Computed values

A tellurium substitutional on selenium (Te_Se) in GaPSe4 in P-42c (1-in-32 replacement) was studied in LDA (remark: doubtful: it includes the strain energy of another functional's geometry), where its substitutional energy equals 0.43 eV.